compound  system  functional  nearest-neighbor As–Mg distance (6 Mg atoms) [Å]  As–Mg stretching force constant for the 6 nearest Mg neighbors [eV/Å²]
MgO  O-site As, +1 charge state with 2 unpaired e⁻  DFT-HSE06  2.33  9.7